{"compound": "non-crystalline InGaZnO4 formed by cooling at 3 kelvin per picosecond", "system": "O atom (bonded to 2 In and 1 Ga; 2.71 Å from the defect) at an O vacancy holding one H (charge -1; as H on metal; the missing O was bonded to 2 In and 1 Zn; nearest metals Zn at 1.4 Å, Ga at 1.5 Å, In at 2.4 Å, Zn at 2.9 Å and Zn at 3.5 Å)", "method": "r²SCAN", "remark": "not checked against measurements; a learned potential made the glass; metals trap two of the electrons, and in HSE06 such forms are almost never as stable as charge +1; without the cell's charged background, about 0.2 eV higher per unit of positive charge; with the core hole its sign may differ", "initial-state O 1s core-level binding energy shift relative to the O average in the defect-free film [eV]": 0.01, "initial-state O 1s core-level binding energy shift relative to the same atom in the defect-free structure [eV]": -0.03}